First-principles data

crystal; symmetry; method; remark; theoretical VBM–CBM gap [eV]
Ti3Pt3ZnSb2; Cc, no. 9; r²SCAN; -; 0.9
Li3Be2In2F13; P312, no. 149; r²SCAN; -; 6.5
SmZnPO; R-3m, no. 166; GW (G0W0 from r2SCAN); 4f levels left out; 2.3
CuFeCl4; P-42c; r2SCAN+rVV10; -; 0.9